Computed values

crystal & case & method & remark & Si 2p binding energy minus its mean over interior atoms of the silicon without the defect [eV] & Si 2p ΔBE (initial-state part, ref. mean BE inside the Si without the defect) [eV] & Si 2p BE shift due to core-hole screening, relative to the mean line inside the Si in the absence of the defect [eV] \\
\hline
SiO2 on Si(001) under 1.5% biaxial tension & Si atom (bonded to 4 O at 1.62 to 1.64 Å; 5.4 Å from the defect's centre; 4.0 Å into the amorphous SiO2 from the interface) at interstitial H (charge +1; 4.7 Å into the amorphous SiO2 from the interface) in a stack & PBEsol ΔSCF on HSE06 geometries & atoms' shifts narrowly missed their lab check; one small model of the interface; the frozen core made Si's shifts 12% too large in test molecules; includes this model's interface dipole & 4.68 & 2.38 & 2.30 \\